Calculated properties

hybrid DFT (HSE06) gives Cu3O6Sc (#65) (remark: without scattering by spins, k-mesh untested) an a-axis lattice thermal conductivity at 300 K (BTE, HSE06) of 10.93 W/(m·K), a HSE06 phonon thermal conductivity in the b direction at 300 K from Boltzmann transport theory of 9.89 W/(m·K), a BTE-predicted c-direction phonon thermal conductivity κph at 300 K in HSE06 of 11.26 W/(m·K), a HSE06-BTE average κ_lat at 300 K with no isotope scattering of 10.73 W/(m·K) and a lattice contribution to the thermal conductivity at 300 K, maximum over all directions (Boltzmann transport, HSE06) of 11.26 W/(m·K).
HSEsol gives Ga2SiTe (I-42d) an electronic dielectric constant of 11.57, a minimum optical phonon frequency at q = 0 of 64 cm-1 and a maximum zone-center phonon frequency with LO-TO splitting of 421 cm-1.
DFT (r2SCAN) predicts that O24P6Ra10S (#147) has a bulk elastic modulus of 61 GPa.
ensemble Monte Carlo (on r²SCAN's valleys corrected by HSE06) predicts that chalcopyrite BCuS2 has a drop in electron drift velocity from its peak to its value at twice the peak field of 13 %, a peak electron drift velocity of 1.55 10⁷ cm/s, an electric field to reach 90% of the maximum electron drift velocity of 40 kV/cm, an electron drift mobility in the field direction from Monte Carlo simulation of 990 cm² V⁻¹ s⁻¹, an average carrier energy for electrons under a 100 kV/cm applied field of 0.252 eV and an electron ⟨v⟩ over the first 50 nm travelled at F = 100 kV/cm of 1.81 10⁷ cm/s.